Simulation summary

tetragonal La3Ni2B2N3 (I4/mmm, no. 139), (112) slab, no spin by DFT (r2SCAN) -> E_surf 0.98 J/m²
magnesite (magnesium carbonate) (R-3c, no. 167), (10-14) slab by DFT (r2SCAN) -> ionization energy 7.10 eV
orthorhombic LaSnBi (Cmcm, no. 63), (010) slab by r2SCAN+rVV10 -> E_surf 1.03 J/m²
monoclinic nickel metasilicate (C2/c, no. 15) by r2SCAN+U -> formation energy per atom -2.35 eV atom⁻¹